Calculated properties

With r²SCAN, we obtain for In4SeS (R-3m) a volume of 26.5 Å³ per atom.
Calculations on Ru2Ni3Al3Si2 (Amm2) (+3% isotropic strain within the (001) plane) with HSE06 yield a density of states within about 0.2 eV of the Fermi level of 0.202 states/eV per atom, an energy relative to the unstrained cell of 25.41 meV/atom and a mean in-plane stress, positive in tension of 10.63 GPa.
With HSEsol, we obtain for ErTiSi (P4/nmm) (+1.6% isotropic strain within the (110) plane) a net moment of 1.40 μB per atom.
With HSEsol, we obtain for FeRuPt4Ni4 (P4mm) a net moment of 0.85 μB per atom.
With HSE06+D3, we obtain for Ca2Al2Se3Te2 (P-3m1) a calculated smallest direct gap of 2.637 eV.
With r²SCAN, we obtain for LaScAl4 (Pmma) a density of states within about 0.4 eV of the Fermi level of 0.512 states/eV per atom.
With PBEsol, we obtain for CdZr3C2 (P6_3/mmc) a volume of 16.2 Å³ per atom.
Calculations on KCrOsO6 (P312) with TM yield a density of states within about 0.2 eV of the Fermi level of 0.429 states/eV per atom, a spin polarisation near the Fermi level of 48.94 % and a largest spin moment on one atom of 2.190 μB.